Simulation summary

According to r²SCAN, hexagonal Al5 Nb3 O12 [P6₃/m] has an elastic shear modulus of 135 GPa and an elastic modulus of 331 GPa. At the r2SCAN+U level, Cs2TiO3 [Cmce] (remark: with a line 82% as strong at 752 cm⁻¹) shows a frequency ω of the phonon with the highest infrared intensity of 650 cm^-1. As measured, VS (P63/mmc) has a formation enthalpy of -188 kJ/mol (B8, 298 K). At the r2SCAN+rVV10 level, hexagonal vanadium monosulfide [P6₃/mmc] shows a formation energy from the elements of -1.34 eV per atom. At the r²SCAN level, cubic B6 Co20 Ga3 [Fm-3m] shows a largest atomic magnetic moment of 1.56 Bohr magnetons, a μ_0M_s of 0.97 T, a magnitude of the spin polarization at the Fermi level of 48 % and an energetic preference for ferromagnetism over the lowest-lying alternative ordering of 52 meV per magnetic atom. At the r²SCAN level, hexagonal P1 Pd1 [P6₃/mmc] shows a formation energy from the elements of -0.25 eV per atom. At the r²SCAN level, AgZn3 [P-6m2] shows an incompressibility of 98 GPa. At the AMSET without the carriers' screening of phonons (r2SCAN's bands fitted to HSE06's, with spin-orbit coupling) level, monoclinic Ag1 Au1 Se3 Si1 [Cc] (temperature: 600, bands: hse06, carriers: electrons, doping: 19) shows an AMSET-calculated electron mobility μe at 600 K of 24 cm²/(V s), a μe (AMSET, 600 K, second-best axis) of 16 cm²/(V s), a polar optical phonon (POP) fraction of intrinsic electron scattering at 600 K of 90 %, a 1/τ_POP (electrons, pure crystal, 600 K) of 114.5 per ps, an electron mobility at n = 10¹⁹ cm⁻³ and 600 K (AMSET) of 20 cm²/(V s) and a σ (AMSET, ne = 10¹⁹ cm⁻³, T = 600 K) of 32 S/cm. According to r2SCAN+rVV10, Li2Ag4PbBr8 [C2/m] has a formation energy from the elements of -0.87 eV per atom. At the r²SCAN level, tetragonal Os1 Si3 Ta4 [I4/mcm] shows an increase in Raman shift of the highest-energy Raman-allowed mode under a linear compression of 1% of 23.7 cm^-1. At the HSE level, SnGeO3 [R-3] shows a theoretical smallest valence-to-conduction band separation at the same k-point of 4.14 eV, a calculated density of 4.90 g/cc and a ΔE vs. competing phases of -27 meV/atom. At the Boltzmann equation in PET-MAD, on a structure that the potential relaxed and DFT didn't level, tetragonal Cd1 In2 N4 Si1 [I-42m] (temperature: 300, grain: 20) shows a direction-averaged κL for 20 nm grains at 300 K from the phonon BTE with an MLIP of 4.50 W/m-K. According to r²SCAN, tetragonal Hf2 Ni2 Sn1 [P4₂/mnm] has a calculated density of 11.86 g/cc, a ΔE vs. competing phases of 30 meV/atom, a crystal binding energy relative to isolated atoms of 5.64 eV per atom and a DOS at the Fermi level of 0.43 per eV per atom. At the r²SCAN level, SrCaTe2 [R-3m] shows an atomic volume of 35.0 Å^3/atom. According to r2SCAN+rVV10, hexagonal aluminum monotelluride [P6₃/mmc] has a calculated density of 4.08 g/cc, a ΔE vs. competing phases of 3 meV/atom and a crystal binding energy relative to isolated atoms of 3.55 eV per atom. At the r2SCAN+rVV10 level, orthorhombic Cd1 F5 In1 O1 Zn1 [Pna2₁] shows a splitting between the lowest and next conduction bands at the conduction band minimum of 1.10 eV, a smallest separation ΔE_min to the next band for near-edge hole states of 0.00 eV, a lowest hole effective mass in any crystal direction of 11.17 m₀, a magnitude of the exchange splitting of the valence band edge of 0.00 eV and a splitting between the top two valence bands at the VBM of 0.01 eV. At the r2SCAN+rVV10 level, Tl5SrTiVS8 [P2] shows an elastic shear modulus of 8 GPa and an elastic modulus of 21 GPa. According to Boltzmann equation in PET-MAD, on a structure that the potential relaxed and DFT didn't, rhombohedral Lu1 O2 Rb1 [R-3m] (temperature: 300) has a mean phonon thermal conductivity κph at 300 K from the Peierls-Boltzmann equation with a learned interatomic potential of 9.31 W/m-K, a phonon thermal conductivity in the direction of highest conductivity at 300 K from Boltzmann transport calculations with an ML potential of 11.15 W/m-K, a LTC in the most thermally resistive direction at 300 K from the phonon Boltzmann equation with MLIP force constants of 5.65 W/m-K, a κph anisotropy ratio (max/min, 300 K, MLFF + BTE) of 1.97, an average lattice thermal conductivity without isotope scattering at 300 K from the Boltzmann transport equation with a machine-learned interatomic potential of 9.39 W/m-K and an average fractional linewidth Γ/ω at T = 300 K from the phonon BTE with an ML potential of 1.94 %. According to r²SCAN, tetragonal Al2 O6 Se1 [P4₂/mnm] has an atomic volume of 8.9 Å^3/atom. According to r²SCAN, tetragonal Ir2 Sb2 Sr1 [P4/nmm] has a formation energy from the elements of -0.58 eV per atom. According to r2SCAN+rVV10, trigonal Ag2 Ir6 Rh4 Sb8 Se9 Te7 [P3] has an atomic volume of 21.4 Å^3/atom. At the DD-r2SCANH with spin-orbit coupling level, hexagonal As2 Ca1 O6 [P6₃/mcm] shows a theoretical VBM–CBM gap of 7.33 eV. At the strained cells' levels (r2SCAN, without spin-orbit coupling) level, Zn2AuGaTe4 [I-42m] (temperature: 600, bands: hse06, carriers: holes, doping: 19) shows a hole deformation potential Ξh of 2.2 eV. At the r²SCAN level, the (10-13) surface of YNbB4 [P6/mmm] shows a surface energy of 2.68 J/m^2. Experiment gives Ga2O3 (C2/m) a formation enthalpy of -1080 kJ/mol. At the r2SCAN+rVV10 level, beta-gallium oxide [C2/m] shows a formation energy from the elements of -2.15 eV per atom. According to r²SCAN, monoclinic Ag2 Li1 S3 Sb1 Se1 [Pc] has a calculated density of 4.47 g/cc, a ΔE vs. competing phases of 23 meV/atom and a crystal binding energy relative to isolated atoms of 3.09 eV per atom. At the r2SCAN, averaged at 300 K, over all directions level, θ-alumina shows an average hole effective mass of 3.22 m₀. According to r2SCAN+rVV10, orthorhombic Bi1 S4 Tl1 [Ibca] has a formation energy from the elements of -0.30 eV per atom. According to the bands' velocities (r2SCAN, with PBEsol's spin-orbit correction), Sc8Tc4Cu3Au [Pm-3m] (spin-orbit: if heavy) has an unscreened plasma frequency ωp from the r²SCAN functional of 2.05 eV. At the HSE level, PrBO3 [P-1] (remark: 4f levels left out) shows a theoretical VBM–CBM gap of 6.71 eV. According to r²SCAN, the (110) surface of CaLa2Th(BO3)4 [P-1] has a surface energy of 0.86 J/m^2. At the r²SCAN level, rhombohedral Co1 Mn3 P12 Th1 [R-3] (remark: the magnetic order is undecided) shows a largest atomic magnetic moment of 2.02 Bohr magnetons, a μ_0M_s of 0.10 T, a magnitude of the spin polarization at the Fermi level of 84 % and an energetic preference for ferromagnetism over the lowest-lying alternative ordering of 0.0 meV per magnetic atom. According to r2SCAN+U, CrV(BO3)2 [R-3] has an incompressibility of 210 GPa.